First-principles data

At the HSE06 on r²SCAN geometries level, an O atom (bonded to 2 In and 1 Ga; 2.45 Å from the defect) at interstitial H (charge -1; as a hydroxyl; nearest metals Ga at 2.4 Å, In at 2.5 Å, In at 2.7 Å, In at 2.9 Å and In at 3.1 Å) in amorphous InGaZnO₄ (remark: such values missed their lab check; a learned potential made the glass; metals trap two of the electrons, and in HSE06 such forms are almost never as stable as charge +1; includes a lasting rearrangement of the glass) shows a ¹⁷O quadrupolar coupling constant C_Q of 6.05 MHz.
At the transition-state theory on r²SCAN+rVV10 level, one HF molecule in a-SiO₂ (at one cell's bottleneck, in a ring of 8 Si and 8 O atoms, centred 2.17 Å from the nearest atom of the undisturbed glass, closest contact H to O 1.58 Å) (remark: not checked against measurements; a learned potential made the glass; uncertain by an order of magnitude or more; a real film may be far more permeable) shows a log10 of that cell's dilute-gas permeability in mol/(m s Pa) at 200 °C of -15.0, a log10 of that cell's dilute-gas permeability in mol/(m s Pa) at 400 °C of -15.0 and a log10 of that cell's dilute-gas permeability in mol/(m s Pa) at 900 °C of -14.8.